Calculated properties

Task: estimate the r2SCAN result for an O atom (bonded to 2 In, 1 Ga and 1 Zn; 3.48 Å from the defect) at an O vacancy holding one H (charge +1; as H on metal; the missing O was bonded to 2 Ga and 1 Zn; nearest metals Ga at 1.8 Å, Ga at 2.0 Å, Zn at 2.7 Å, Zn at 2.9 Å and Zn at 3.2 Å) in amorphous phase of InGaZnO4 (3 K/ps quench) (remark: such values missed their lab check; a learned potential made the glass; the sign means little, as η is near 1).
Answer: ¹⁷O quadrupolar coupling constant C_Q 2.14 MHz and EFG asymmetry parameter η 1

Task: estimate the LAK on r2SCAN geometries result for an O atom (bonded to 2 In and 1 Ga; 2.81 Å from the defect) at an O vacancy holding one H (charge +1; as H on metal; the missing O was bonded to 2 In and 1 Ga; nearest metals In at 2.0 Å, In at 2.1 Å, Ga at 3.0 Å, In at 3.3 Å and Zn at 3.3 Å) in amorphous mixed oxide of indium, gallium and zinc in the atomic proportions 1:2:1 (remark: such values missed their lab check; a learned potential made the glass).
Answer: ¹⁷O quadrupolar coupling constant C_Q 2.97 MHz

Q: What does r2SCAN give for an O atom (bonded to 2 In and 2 Zn at 2.00 to 2.44 Å) in amorphous In-Ga-Zn oxide (In:Ga:Zn = 2:1:1) (defect-free, quenched sample 6) (remark: such values missed their lab check; a learned potential made the glass)?
A: The ¹⁷O quadrupolar coupling constant C_Q is 3.34 MHz and the EFG asymmetry parameter η is 0.77.

Task: estimate the r2SCAN result for an O atom (bonded to 4 Zn; 3.55 Å from the defect) at an O vacancy (charge +2; the missing O was bonded to 2 Ga and 1 Zn; nearest metals Zn at 2.6 Å, Ga at 3.0 Å, Zn at 3.1 Å, Ga at 3.1 Å and In at 3.1 Å) in amorphous mixed oxide of indium, gallium and zinc in the atomic proportions 1:1:4 (remark: such values missed their lab check; a learned potential made the glass; includes a lasting rearrangement of the glass).
Answer: ¹⁷O quadrupolar coupling constant C_Q -2.17 MHz and EFG asymmetry parameter η 0.59